Calculated properties

| Formula | Method | Remark | lg(k_des/s⁻¹) at T = 200 °C | lg(k_des/s⁻¹) at T = 300 °C | lg(k_des/s⁻¹) at T = 400 °C |
|---|---|---|---|---|---|
| SiI3CH3* on Si/Ti-terminated Ti5Si3(0001) | detailed balance with unit sticking on r2SCAN+rVV10//rev-vdW-DF2 | the same calculation in rev-vdW-DF2 missed its lab check on binding energies; run without spin, with rev-vdW-DF2's change with spin added; the program warned about an electronic state; some starts fell apart, so it may be short-lived | -1.1 | 2.1 | 4.3 |
| Al/Cu-terminated η2-CuAl(001) (axes b < c < a) with adsorbed cyclo[CH2CH2CH2CH2CH2] | detailed balance with unit sticking on optB88-vdW//rev-vdW-DF2 | the same calculation in rev-vdW-DF2 missed its lab check on binding energies | 10.6 | 11.4 | 11.9 |
| SiBr3Cl* on ScSi(010) (Sc/Si termination, cell with c < a < b) | detailed balance with unit sticking on RPBE//rev-vdW-DF2 | the same calculation in rev-vdW-DF2 missed its lab check on binding energies | -4.5 | -1.0 | 1.5 |
| Rh(CH2CHCHCH2)Cp adsorbed on Rh(100) | detailed balance with unit sticking on optB88-vdW//rev-vdW-DF2 | the same calculation in rev-vdW-DF2 missed its lab check on binding energies; an adsorbate's ring lies on the surface, and has nearly left its metal | -23.6 | -16.3 | -11.2 |